[GGA-PBEsol] Au4V (space group C2/m), (001) plane strained biaxially by -2.4%: longest distance from V to its first shell of neighbours = 2.955 Å, strain normal to the (001) plane = 3.491 %
[r²SCAN] Fe5VS8 (space group Pm), pressurized to 5 GPa: longest distance from V to its first shell of neighbours = 2.343 Å, change in volume = -5.962 %
[r²SCAN] TiVGe2 (space group Pmm2), -3% biaxial strain in the (100) plane: longest distance from V to its first shell of neighbours = 3.100 Å, strain normal to the (100) plane = 6.097 %
[GGA-PBEsol] vanadium monotelluride (VTe) (space group Cmcm), +1.2% strain applied along the [100] axis: longest distance from V to its first shell of neighbours = 2.787 Å, mean transverse strain = -0.463 %
[r²SCAN] VTiHf2O8 (space group Pmm2), -0.8% strain applied along the [010] axis: longest distance from V to its first shell of neighbours = 1.981 Å, mean transverse strain = 0.251 %
[r²SCAN] V6MnCo (space group Cmmm): longest distance from V to its first shell of neighbours = 2.963 Å
[r²SCAN] WVZr (space group Imma), +2.4% strain applied along the [001] axis: longest distance from V to its first shell of neighbours = 2.665 Å, mean transverse strain = -0.893 %
[r²SCAN] V3CP (space group Cmcm), (001) plane strained biaxially by -0.5%: longest distance from V to its first shell of neighbours = 2.063 Å, strain normal to the (001) plane = 0.386 %